Calculated properties

formula	space group	case	method	Seebeck coefficient α for a doping density of 1e+18/cm³ at 900 K [μV/K]	Seebeck coefficient α for a doping density of 1e+19/cm³ at 900 K [μV/K]	Seebeck coefficient α for a doping density of 1e+20/cm³ at 900 K [μV/K]	Seebeck coefficient α for a doping density of 1e+21/cm³ at 900 K [μV/K]
NaSn(C₂O₄)F·H₂O	P-1	p-type transport	r²SCAN + spin-orbit coupling	730	531	333	136
CaZr(BO₃)₂	R-3	p-type transport	HSE06 + spin-orbit coupling	836	638	439	243